Calculated properties

Crystal; Symmetry; System; Theory; Result
clean Pt(111) surface; -; "surface Pt atom (bonded to 9 Pt, and to O of the adsorbate; level with the adsorbate-free surface's top heavy atom) beside intact adsorbed hexafluoroacetylacetone (enol), coverage 0.94 per nm²"; r2SCAN on r2SCAN+rVV10 geometries; "Bader atomic charge q(Pt) in the electronic ground state 0.18 e; Bader charge of Pt with the core hole (hole charge included) 0.19 e"
Co1 Si2; Fm-3m; additional atom of platinum, having taken the site of one Co, which it pushed off; r²SCAN; "net Bader charge of platinum -2.32 e; local magnetic moment on Pt 0 μB; relaxation volume 11.8 Å3; minimum Pt-Si distance 2.47 Å; minimum Pt-Co distance 2.64 Å"
Ni3 Si1; Pm-3m; interstitial Pt (Pt_i) diffusion; r²SCAN; "Bader charge on Pt in the most stable configuration -0.84 e; Pt magnetic moment in the lowest-energy configuration 0.02 μB; relaxation volume Ω_rel of the lowest-energy state 24.3 Å3; shortest Pt–Ni interatomic distance in the most stable configuration 2.55 Å; shortest Pt–Si interatomic distance in the most stable configuration 2.55 Å"
N5 Ta4; I4/m; Pt-for-N substitution (Pt_N), the lowest of the inequivalent sites; r²SCAN; "net Bader charge of platinum -0.86 e; local magnetic moment on Pt 0 μB; relaxation volume 8.5 Å3; minimum Pt-N distance 2.46 Å; minimum Pt-Ta distance 2.56 Å"